Simulation summary

## the reaction Al(N(CH3)2)2(acac)* → Al(N(CH3)2)2* + acac* on Al-terminated RuAl(100), acac: acetylacetonate
harmonic transition-state theory on RPBE//rev-vdW-DF2 results
log10 of the forward rate constant in s⁻¹ at 200 °C: -5.9
log10 of the forward rate constant in s⁻¹ at 300 °C: -2.7
log10 of the forward rate constant in s⁻¹ at 400 °C: -0.4
log10 kb (s⁻¹ per site, unit coverages) at 300 °C: 3.0
log10 γ at 300 °C, γ = reaction probability per gas-surface collision: -14.8

## pristine (100) surface of TiN, reaction MoCl5 → MoCl4* + Cl* at a full inhibitor layer of pivalic acid (bound by tBuCOOH → C5H9O2* + ½ H2; 3.9 per nm²), less one molecule per cell,, 1.78 nm² cell, gas at 10 Pa
transition-state theory on r2SCAN+rVV10 results
remark: not checked against measurements; a product has no bond to the surface, and might desorb; each molecule is taken to wait as the bound ion; the adsorbed precursor is ionized, so this holds only at about one per cell; the product can fall back, so it assumes a further step that takes 1 s; with estimated vibrations
lg(r_net / s⁻¹) per site, competing pathways excluded, T = 250 °C: 2.9
lg(r_net / s⁻¹) per site, competing pathways excluded, T = 400 °C: 1.1
lg(r_net / s⁻¹) per site, competing pathways excluded, T = 550 °C: -1.7

## first transition state in the aqueous cleavage of the Si-C bond of SiF3-CH3 (a cluster model of a low-k organosilicate) by HF with H3O⁺, 3 further explicit waters, etchant at 1 mol/L, its parts already together, associative path; at this point: Si-F forms
B3LYP-D4/C-PCM results
Si–C(leaving group) distance: 1.837 Å
imag. freq. (abs. value): 156 cm⁻¹
Si-F distance (forming bond): 2.178 Å
∠(forming bond, bond to LG): 83 degrees

## SiMe3(OMe) adsorbed on diamond(100)-(2×1), with one H on each dimer atom, coverage 0.99 per nm², intact
HSE06-D3//r2SCAN+rVV10 results
remark: not checked against measurements
Ead (negative values indicate attraction to the surface): -0.45 eV

## gaseous Si2H6, 10 Pa in 100 Pa of N2
unimolecular rate theory on CCSD(T)//PBE0-D3(BJ) results
remark: the same calculation in ωB97M-V missed its lab check on main-group rates
common logarithm of the upper bound to the total one-step unimolecular thermal decomposition rate in s⁻¹ at 100 °C: -14.2
common logarithm of the upper bound to the total one-step unimolecular thermal decomposition rate in s⁻¹ at 200 °C: -8.0
common logarithm of the upper bound to the total one-step unimolecular thermal decomposition rate in s⁻¹ at 300 °C: -4.1
common logarithm of the upper bound to the total one-step unimolecular thermal decomposition rate in s⁻¹ at 400 °C: -1.5
temperature where the upper bound to the summed rate of one-step unimolecular decomposition pathways equals 0.01 s⁻¹: 380 °C

## H inserted interstitially at a Σ3 symmetric tilt grain boundary in BCC Mo (boundary plane (111), tilt axis [11̄0]), one H atom per 0.17 nm² of boundary, pulled along its normal at 0 K with the lateral lattice held, 30-site bicrystal 4.5 Å across at its narrowest with boundaries 14 Å apart, strain counted from the clean bicrystal's length, tension positive
DFT (r2SCAN) results
normal stress at 16.5% strain: 32.8 GPa

## Lu/Ta co-substituted Pca2₁ HfO₂ (Lu on 3.12% of cation sites, Ta on 3.12% of cation sites), stress-free, one quasi-random Hf30LuTaO64 cell, single domain, axis 1 the long one and 3 along the polarization as counted from fluorite
DFT (r2SCAN) results
remark: not checked against measurements
elastic stiffness C11: 379 GPa
elastic stiffness C22: 413 GPa
elastic stiffness C33: 405 GPa
elastic stiffness C23: 132 GPa
elastic stiffness C13: 109 GPa
elastic stiffness C12: 144 GPa

## substitutional Rh impurity at a lattice site 2.2 Å beneath the (111) surface of Ir
rev-vdW-DF2 results
remark: this method missed its lab check on pure metals
substitution energy of Rh for Ir relative to bulk Rh and bulk Ir: -0.13 eV
segregation energy E_seg with respect to the same type of site at a depth of 4.4 Å (negative if this site is favoured): -0.04 eV